Computed values

Compound  Space group  Functional  Lowest optical phonon at the zone centre (negative if imaginary) [cm⁻¹]
SnO (tin(II) oxide)  Pmn21  rVV10  93.46
H4SnP2F2  C2/m  rVV10  38.45